First-principles data

| formula | symmetry | case | method | remark | result |
|---|---|---|---|---|---|
| ordered Hf0.5Zr0.5O2 | #7 | Zr-site Al neighboring O-site N (AlZr–NO), ferroelectric orthorhombic phase with alternating (001) planes of Hf and Zr, q = +3, S = 1/2, at the O site neighboring 1 Hf and 2 Zr at 2.11 Å on average, near-C1 symmetry | hybrid DFT (HSE06) | - | total aluminum spin population 0.02 electrons; total hafnium spin population 0.02 electrons; total nitrogen spin population 0.58 electrons; total oxygen spin population 0.38 electrons; total zirconium spin population 0.00 electrons |
| P6_3mc GaN with a substitutional P_N concentration of 6.1×10²⁰ cm⁻³ (1.39% of N sites) | - | periodic charge-neutral doping, pristine r2SCAN lattice constants | DFT (r2SCAN) | not checked against measurements | direction-averaged linear strain of the lattice at zero stress 0.288 %; eigenstrain along the c axis 0.319 %; lattice strain perpendicular to the c axis upon cell relaxation 0.272 %; ratio of linear lattice strain to dopant concentration, ε/N 4.71 Å^3; computed lattice-strain contribution to the doping-induced band gap change -0.059 eV |
| adsorbate-free Ru(0001) | - | band of the antisymmetric N-C stretch of CH3 bonded to N (the highest in wavenumber of 3 such; one mode per cell) at the reacting site after the step Ti(NMe2)4 → Ti(NMe2)3* + NMe2*, 1.0 nm² surface cell | DFT (PBEsol) | the product may have lower forms | average length of the stretching bonds 1.440 Å |
| adsorbed H atom on the Si-terminated Mo3Si(110) surface precovered with 8.9 C atoms/nm² | - | supercell area of 1.35 nm² | rev-vdW-DF2 | the surface itself rearranges; may include a further rebuilding of the surface | d_min(H–Si), adsorbate H to surface Si 1.50 Å |
| wurtzite-structured Al0.86B0.14N(0001) thin film with nitrogen-terminated MoN(0001) top and bottom electrodes shorted together | - | 8-cation-plane alloy film, zigzag-chain minority-cation order, NiAs-type MoN strained to match, abrupt contacts, single-domain state | spin-polarized r2SCAN+rVV10 on geometries relaxed without spin | the same calculation in r2SCAN+rVV10 missed its lab check; the electrode is strained by up to 6.4%; an electrode reconstructed; sensitive to spin; includes any change in the interface's bonding | n-type SBH difference between polarization states (away from minus toward the electrode) 1.42 eV |
| hydroxylated α-cristobalite SiO2(101) (single silanols, 4.9 OH/nm²) | - | band of the antisymmetric Al-C stretch of CH3 bonded to two Al (mixed with the symmetric Al-C stretch of CH3 bonded to Al; one mode per cell) at the reacting site after the step O-SiMe3* + Al2Me6 → O-Al2Me5* + SiMe4 (earlier: SiMe3(NMe2) binds at O-H and loses NMe2 as HNMe2), 1.6 nm² surface cell | rev-vdW-DF2 | such values missed their lab check in r2SCAN+rVV10; the product may have lower forms | harmonic frequency 506 cm-1 |
| an O vacancy with added NH near the interface of monoclinic HfO2(001) on amorphous SiO2 | - | 2.0 Å into the amorphous SiO2 from interface 1 | HISS | one site in one model; not checked against measurements | E_bind (>0 = bound) relative to free NH•, charge +2 before and after 1.48 eV; E_bind (>0 = bound) relative to free NH•, charge +1 before and after 4.38 eV; binding energy (positive if bound) relative to a free NH radical (Fermi level at mid-gap of monoclinic HfO2) 3.30 eV |
| sinoite (disilicon dinitride oxide) | - | Si-site P (PSi), under the most favourable growth conditions for the dopant, Δμ_P = 0 eV and Δμ_Si = -1.69 eV relative to the elemental phases | r2SCAN with HSE06 band edges | an unsure finite-size correction; not checked against measurements | formation energy at the VBM for charge state -3 19.28 eV |
| solid C6H14S2Te (SMILES CC(C)S[Te]SC(C)C) | - | molecular crystal, SG P-1, 2 f.u./primitive cell | r2SCAN+rVV10//rev-vdW-DF2 | the same calculation in rev-vdW-DF2 missed its lab check on differences between like compounds | energy of sublimation in the static-lattice approximation 101.7 kJ mol⁻¹; molar enthalpy of sublimation at T = 298 K 97.4 kJ mol⁻¹ |
| slab of Pca2_1 Hf0.5Zr0.5O2(001) in contact on both sides with the Si face of short-circuited CoSi2(001) electrodes | - | 8 cation planes thick, ordered alloy, fluorite-type CoSi2 strained to fit the film, abrupt single-domain model, polarization counted from cubic fluorite, with 1/2 O removed and 1/2 F added for each outermost cation at its top interface | r2SCAN+rVV10 | not checked against measurements; the electrode is strained by up to 5.1% | interface-averaged electron Schottky barrier in the up-polarized state minus that in the down-polarized state 0.40 eV; [E(P↑) − E(P↓)]/A -0.19 J m-2; first-order estimate of the voltage applied to the top electrode for equal stability of both polarities 0.16 V |
| wurtzite-phase CdS (P6_3mc) with an Ga concentration of 2.8×10²⁰ cm⁻³ (1.39% of the Cd sites) | - | periodic dopant array, charge state q = 0, cell fixed to the undoped r2SCAN+rVV10 lattice, no SOC | TASK on r2SCAN geometries | the same calculation in HSE06 missed its lab check | m_opt,∥c (undoped host, RBA, matched electron concentration) 0.306 mₑ; optical effective mass for E ⊥ c (pure host, rigid bands, equal electron count) 0.346 mₑ |
| reaction Hf(N(CH3)2)3(NH3)(Cp)* → Hf(N(CH3)2)2(NH3)(Cp)* + N(CH3)2* on Hf/N-terminated HfN(100) | - | - | harmonic transition-state theory on rev-vdW-DF2 | this method missed its lab check on barriers | log10 of the rate constant of the forward reaction in s⁻¹ at 200 °C 6.8; log10 of the rate constant of the forward reaction in s⁻¹ at 300 °C 7.9; log10 of the rate constant of the forward reaction in s⁻¹ at 400 °C 8.7; log₁₀(k_−1/s⁻¹), reverse step, per site with θ = 1 for each reacting adsorbate, T = 300 °C 0.7 |
| gallium(III) arsenide (GaAs) | - | Ga-site Pt (PtGa), global-minimum configuration found for each charge state | DFT (r2SCAN) | the spin is unsure | transition level ε(1+/0) measured from the VBM 0.11 eV; pressure coefficient of ε(+1/0) − EV 3 meV/GPa; d(EC − ET)/dp, +1/0 level 108 meV/GPa |
| tetragonal (P42/nmc) phase of ZrO2 with cation-site Sc on 3.12% of cation sites and anion-site H on 1.56% of anion sites | - | zero pressure, one Zr31ScO63H SQS | r2SCAN+rVV10 | - | mean Born dynamical charge of Sc 3.98 e; mean Born dynamical charge of Zr 5.44 e; mean Born dynamical charge of O -2.72 e; mean Born dynamical charge of H -0.99 e |
| 4H-silicon carbide | #186 | Cl interstitial (Cl_i), 4H phase at 300 K, 1 × 10^20 cm^-3 of defects with charge +1, in the relaxation time approximation, ignoring scattering by free carriers | r2SCAN + T-matrix and Boltzmann transport | this method missed its lab check on dopants that give free carriers; the defect's scattering is probably a little low | phonon frequency at 50% thermal conductivity accumulation 2.6 THz; cutoff phonon mean free path for 50% accumulation of κ_lat 1500 nm |
| amorphous mixed oxide of indium, gallium and zinc in the atomic proportions 1:1:4 | - | Zn atom (bonded to 3 O and 1 H; to 4 O without the defect; 1.80 Å from the defect) at an O vacancy holding one H (charge -1; as H on metal; the missing O was bonded to 1 In, 1 Ga and 2 Zn; nearest metals Ga at 1.9 Å, Zn at 2.1 Å, In at 2.4 Å, Zn at 2.6 Å and In at 3.3 Å) | HSE06 on r2SCAN geometries | such values missed their lab check; a learned potential made the glass; it may ionize in a larger cell; metals trap two of the electrons, and in HSE06 such forms are almost never as stable as charge +1 | QCC C_Q for Zn-67 -25.0 MHz |
| amorphous Al2O3/amorphous SiO2 heterostructure | - | Al atom (bonded to 1 H at 1.61 Å and 3 O at 1.72 to 1.83 Å; bonded to the added H; 2.4 Å into the amorphous Al2O3 from the interface) at an O vacancy with added 2 H (charge 0; 0.8 Å into the amorphous Al2O3 from the interface) in a stack | PBEsol ΔSCF on HSE06 geometries | atoms' shifts narrowly missed their lab check; one small model of the interface; the frozen core made Al's shifts 12% off in test molecules | Al 2p chemical shift from the average binding energy in the bulk-like region of the amorphous Al2O3 in the absence of the defect -0.20 eV; ΔE_init(Al 2p) relative to the mean binding energy inside defect-free a-Al2O3 -0.07 eV; core-hole relaxation contribution to the Al 2p chemical shift vs. the defect-free a-Al2O3 interior average -0.13 eV |
| the reaction Ti(CH3)Cl3* + H* → TiCl3* + CH4* on Al-terminated Al3Ti(110) | - | - | harmonic transition-state theory on RPBE//rev-vdW-DF2 | the barrier may be far too high, as the path may not begin at the reactant's lowest pose | lg(kf/s⁻¹) at 200 °C, site-normalised, unit coverages 5.7; lg(kf/s⁻¹) at 300 °C, site-normalised, unit coverages 7.1; lg(kf/s⁻¹) at 400 °C, site-normalised, unit coverages 8.1; log₁₀(k_−1/s⁻¹), reverse step, per site with θ = 1 for each reacting adsorbate, T = 300 °C -1.2 |
| cadmium telluride (CdTe) | - | Cd-site Na (NaCd), Δμi = 0 for all elements, relative to the elemental phases | hybrid DFT (HSE06) | not checked against measurements | E_form (EF at midgap) 0.14 eV; equilibrium charge state for a mid-gap Fermi level -1 e; formation energy at the VBM for charge state -1 0.93 eV |
| an O vacancy with added Cl near the interface of Al2O3 on Al0.25Ga0.75N(0001) | - | 0.8 Å into the amorphous Al2O3 from interface 1, the Ga face, (0001), of Al0.25Ga0.75N against Al2O3 | hybrid DFT (HSE06) | one site in one model; not checked against measurements | Eb(Cl) at constant q = +1 (vs. free Cl atom, Eb > 0 means bound) 2.83 eV; Cl binding energy Eb (free-atom reference, positive if bound, EF at the Al0.25Ga0.75N CBM) 1.43 eV |
| CaMgSi2O6 (amorphous) | - | one He atom, at one cell's bottleneck, in a ring of 2 Ca, 1 Mg, 1 Si and 4 O atoms, centred 1.98 Å from the nearest atom of the undisturbed glass, closest contact He to Ca 2.15 Å | PBE0-D3(BJ) on r2SCAN+rVV10 geometries | not checked against measurements; a learned potential made the glass | overall permeation barrier along the optimal minimum-energy path (MEP) through the glass, referenced to the isolated gas species 0.66 eV; diffusion energy barrier ΔE_diff (top of the easiest pathway through the glass, with the lowest-energy site as zero) 0.61 eV |
| CH3 adsorbed on the Mo(321) surface with 7.2 preadsorbed CH3 per nm² | - | supercell area of 1.11 nm² | RPBE//rev-vdW-DF2 | the same calculation in rev-vdW-DF2 missed its lab check on clean surfaces; the search may have missed a lower arrangement of the layer | Ead (negative = bound) -1.48 eV; adsorption energy relative to that on the clean surface (positive = destabilized) 0.86 eV |
| wurtzite AlN | P63mc | S on N's site, charge 0, spin 1/2, about Cs symmetry, nucleus: Al with 4 N at 1.86 to 1.90 Å, 4.99 Å from the atom with the most spin, mean of 2 alike | PBEsol on HSE06 geometries | - | integrated spin magnetization in the atom's Voronoi volume 0.012 electrons |
| pristine rutile GeO2(110) | - | reaction Ge(acac)* + Hacac(g) → Ge(acac)2* + H* (on O) at a top Ge atom (originally bonded to 5 O), 1.43 nm² supercell | r2SCAN+rVV10 | not checked against measurements; a state may be metastable; sensitive to the slab's thickness | ligand-uptake reaction energy 0.10 eV |
| reaction 3 Pt(s) + Al(CH3)3(g) → Pt3Al(s) + 3/4 C(s) + 9/4 CH4(g) | - | - | r2SCAN+rVV10//rev-vdW-DF2 | this method missed its lab check, putting depositions too far uphill | ΔE_elec of reaction -4.21 eV; reaction free energy ΔG(T = 200 °C, pi = 1 bar for each gas) -4.54 eV; reaction free energy ΔG(T = 300 °C, pi = 1 bar for each gas) -4.61 eV; reaction free energy ΔG(T = 400 °C, pi = 1 bar for each gas) -4.67 eV |
| β-gallia | #12 | Ga-site Mg neighboring Ga-site Mg (MgGa–MgGa), charge 0, spin 1, on the Ga site with 4 O at a mean 1.84 Å and the Ga site with 6 O at a mean 2.00 Å, about C1 symmetry | PBEsol on HSE06 geometries | - | total gallium spin population -0.03 electrons; total magnesium spin population -0.01 electrons; total oxygen spin population 2.03 electrons |
| adsorbate-free Ti(0001) | - | surface Ti atom (bonded to H and 10 Ti; 0.2 Å below the adsorbate-free surface's top heavy atom) beside reacted acetylacetone (enol) (split into C5H7O (on Ti), O (on Ti) and H (on Ti)), adsorbate coverage of 0.84 per nm² | r2SCAN+rVV10 | other products may be lower | bond length d(Ti-H) 1.88 Å; shortest Ti–Ti bond 2.71 Å; d_max(Ti–Ti) 3.80 Å |
| In-doped wurtzite CdSe (P6₃mc) with 6.25% of the Cd sites replaced by In (1.1×10²¹ cm⁻³) | - | periodic dopant array, charge state q = 0, cell fixed to the undoped r2SCAN+rVV10 lattice, no SOC | HSE06 on r2SCAN geometries | not checked against measurements; the Fermi level is uncertain | εF − εc 1.438 eV |
| amorphous In-Ga-Zn oxide (In:Ga:Zn = 1:2:1) | - | O atom (bonded to 1 In and 2 Ga; 3.02 Å from the defect) at interstitial H (charge -1; as H on metal; nearest metals Ga at 1.6 Å, In at 2.1 Å, Zn at 2.9 Å, Zn at 3.4 Å and Zn at 3.4 Å) | HSE06 on r2SCAN geometries | such values missed their lab check; a learned potential made the glass; usually not the lowest form at this charge; includes a lasting rearrangement of the glass | ¹⁷O NMR quadrupolar coupling parameter C_Q 3.68 MHz |
| indium(III) phosphide (InP) | #216 | recoiling P atom, E_PKA = 14.3 eV, one run, T = 0 K, 144 atoms, CN = 4 (In), initial velocity along [-0.2 -1 -0.57], 29° off the PKA→bonded neighbor vector, impact parameter b = 1.2 Å to In 2.2 Å ahead | r2SCAN molecular dynamics | - | final N_vac(In) 0.00; final N_vac(P) 1; number of surviving interstitials, off-site atoms and antisites 3; number of replacement atoms (excluding antisites) 0.00; final distance of the primary recoil atom from its original lattice site 3.1 Å |
| aqueous conversion of [Ce(H2NSO3)(H2O)8]²⁺ (tricapped trigonal prismatic, doublet, ligand bound by 1 sulfuryl O) to [Ce(H2NSO3)(H2O)7]²⁺ (tricapped trigonal prismatic, doublet, ligand bound by 1 amide N and 1 sulfuryl O) | - | balanced by liquid water; ligand, in any protonation state: sulfamate | r2SCAN-D4/SMD//B3LYP-D4 with no outer waters | not checked against measurements; Ce's f orbital was held fixed, which can move it by several kJ/mol | standard ΔG at 25 °C 9.2 kJ mol⁻¹ |
| ordered In0.5Ga0.5As | - | recoiling As atom, CuAu-ordered ZB, first shell 2 Ga and 2 In, 144 atoms per supercell, 0 K, recoil direction [1 -0.03 0.14], 47° off the closest bond, b = 1.8 Å from the Ga atom 4.5 Å downstream | r2SCAN molecular dynamics | not checked against measurements | displacement threshold energy Ed for creating a stable defect of any kind 11.4 eV; displacement threshold energy Ed for creating a Frenkel pair of any atom 11.4 eV |